Compound & Space group & Functional & Total magnetic moment per atom [μB per atom] \\
\hline
Ba2InIrO6 & C2/m, no. 12 & r2SCAN & 0.20 \\
Fe3Ni3B2 & P21, no. 4 & r2SCAN & 1.04 \\
SrRu2Zn2B & P4/mmm, no. 123 & r2SCAN & 0.09 \\
Fe2Ga3 & P-3m1, no. 164 & r2SCAN & 0.00 \\
TiCo4Cu & F-43m, no. 216 & r2SCAN & 0.92 \\
MnAu14Ge & Amm2, no. 38 & r2SCAN & 0.00 \\
La4GeSiN & Cmcm & r2SCAN & 0.05 \\
La2CoC & Immm, no. 71 & r2SCAN+rVV10 & 0.00 \\